* Zr5Ti2In5 (C2/m): r2SCAN average Bader volume per Zr atom 19.3 Å³, average Bader volume per Ti atom 16.0 Å³, average Bader volume per In atom 26.0 Å³
* triclinic LaSe2F (P-1, no. 2): r2SCAN average Bader volume per La atom 20.2 Å³, average Bader volume per Se atom 31.6 Å³, average Bader volume per F atom 12.3 Å³
* KNa3(SeO3)2 (P-3): r2SCAN average Bader volume per K atom 19.0 Å³, average Bader volume per Na atom 8.7 Å³, average Bader volume per Se atom 18.4 Å³, average Bader volume per O atom 17.7 Å³
* triclinic C12H20MgN2 (P-1, no. 2): r2SCAN+rVV10 average Bader volume per N atom 14.9 Å³, average Bader volume per H atom 7.2 Å³, average Bader volume per Mg atom 6.4 Å³, average Bader volume per C atom 10.2 Å³
* orthorhombic V3CaSb4 (Fmmm, no. 69): r2SCAN average Bader volume per Ca atom 14.4 Å³, average Bader volume per V atom 12.6 Å³, average Bader volume per Sb atom 30.1 Å³
* KBaInAs2 (C2/m): r2SCAN+rVV10 average Bader volume per K atom 24.4 Å³, average Bader volume per Ba atom 31.4 Å³, average Bader volume per In atom 25.1 Å³, average Bader volume per As atom 42.7 Å³
* tetragonal BiPd7Sb2 (I4/mmm, no. 139): r2SCAN average Bader volume per Pd atom 18.3 Å³, average Bader volume per Bi atom 19.4 Å³, average Bader volume per Sb atom 18.9 Å³
* tetragonal Ni9LaSi2 (I41/amd, no. 141): r2SCAN average Bader volume per La atom 18.8 Å³, average Bader volume per Ni atom 11.9 Å³, average Bader volume per Si atom 11.0 Å³